First-principles data

palladium in place of an ruthenium atom in amorphous Ru₇₂B₂₈ (mean across local environments, one per site) was studied in PBEsol on r²SCAN geometries (remark: the same calculation in r2SCAN missed its lab check; a learned potential made the glass; some hops differ from the host atom's; sites were chosen for an easy hop of the host's atom), where its activation energy of the vacancy hop relative to that of Ru itself (difference in barriers minus vacancy binding) equals -0.64 eV. Within r²SCAN, boron in place of an ruthenium atom in amorphous Ru₇₂B₂₈ (mean across local environments, one per site) (remark: this method missed its lab check; a learned potential made the glass; some hops differ from the host atom's; only 2 sites gave a value; sites were chosen for an easy hop of the host's atom) is found to have an activation energy of the vacancy hop relative to that of Ru itself (difference in barriers minus vacancy binding) of 0.51 eV. Within RPBE on r²SCAN geometries, yttrium in place of an ruthenium atom in amorphous Ru₇₀Ta₃₀ (mean across local environments, one per site) (remark: the same calculation in r2SCAN missed its lab check; a learned potential made the glass; some hops differ from the host atom's; only 1 site gave a value; sites were chosen for an easy hop of the host's atom) is found to have an activation energy of the vacancy hop relative to that of Ru itself (difference in barriers minus vacancy binding) of -2.24 eV. Hf on Ru's site in amorphous Ru70Ta30 (mean over sites) was studied in PBEsol on r²SCAN geometries (remark: the same calculation in r2SCAN missed its lab check; a learned potential made the glass; some hops differ from the host atom's; only 2 sites gave a value; sites were chosen for an easy hop of the host's atom), where its activation energy of the vacancy hop relative to that of Ru itself (difference in barriers minus vacancy binding) equals -1.22 eV. Within r²SCAN, tantalum in place of an ruthenium atom in amorphous Ru₅₀Ti₅₀ (mean across local environments, one per site) (remark: this method missed its lab check; a learned potential made the glass; only 2 sites gave a value; sites were chosen for an easy hop of the host's atom) is found to have an activation energy of the vacancy hop relative to that of Ru itself (difference in barriers minus vacancy binding) of 0.29 eV. Within r²SCAN, zinc in place of an ruthenium atom in amorphous Ru₈₀P₂₀ (mean across local environments, one per site) (remark: this method missed its lab check; a learned potential made the glass; sites were chosen for an easy hop of the host's atom) is found to have an activation energy of the vacancy hop relative to that of Ru itself (difference in barriers minus vacancy binding) of -0.88 eV.